Simulation summary

transition-state theory on r2SCAN+rVV10 run on bare TiN(100), reaction [C2H5S]* + Ru(tmm)(CO)3 → [C2H5S]Ru(tmm)(CO)2* + CO (Ru(tmm)(CO)3 = tricarbonyl(trimethylenemethane)ruthenium) at a full inhibitor layer of ethanethiol (bound by EtSH → C2H5S* + ½ H2; 5.0 per nm²), less one molecule per cell,, 1.78 nm² cell, gas at 10 Pa (remark: not checked against measurements; an unconfirmed saddle; the separated products may be too high; with estimated vibrations) finished: log₁₀ of the net reaction rate per surface site (s⁻¹) at 150 °C, side reactions ignored = -10.9, log₁₀ of the net reaction rate per surface site (s⁻¹) at 250 °C, side reactions ignored = -9.2, log₁₀ of the net reaction rate per surface site (s⁻¹) at 350 °C, side reactions ignored = -8.1
transition-state theory on rev-vdW-DF2//r2SCAN+rVV10 run on SiOCH, modeled as methylated amorphous SiO2 with 2.8 Si-CH3 and 1.4 OH per nm², reaction [C5H9O2]* + Ru(tmm)(CO)3 → [C5H9O2]Ru(tmm)(CO)2* + CO (Ru(tmm)(CO)3 = tricarbonyl(trimethylenemethane)ruthenium) at a full inhibitor layer of pivalic acid (bound by tBuCOOH + OH* → C5H9O2* + H2O; 0.7 per nm²), 1.45 nm² supercell, gas pressure 10 Pa (remark: not checked against measurements; an unconfirmed saddle; one patch of a glass that a learned potential made; the slab may have a lower form; with estimated vibrations) finished: log₁₀ of the net reaction rate per surface site (s⁻¹) at 150 °C, side reactions ignored = -21.8, log₁₀ of the net reaction rate per surface site (s⁻¹) at 250 °C, side reactions ignored = -17.7, log₁₀ of the net reaction rate per surface site (s⁻¹) at 350 °C, side reactions ignored = -15.0